First-principles data

Task: estimate the transition-state theory on r2SCAN+rVV10 result for a single Co adatom on Mo(110) with Mg in a quarter of its top layer (remark: not checked against measurements; functionals disagree on its spin; the added element's arrangement is assumed).
Answer: single-path hopping rate in the most favorable direction at 25 °C 4.4e-05 s⁻¹, single-path hopping rate in the most favorable direction at 100 °C 0.13 s⁻¹, single-path hopping rate in the most favorable direction at 250 °C 1200 s⁻¹ and single-path hopping rate in the most favorable direction at 400 °C 180000 s⁻¹